hexagonal close-packed Cd / DFT-LDA (remark: doubtful) / mean Fermi velocity: 14.23 10⁵ m/s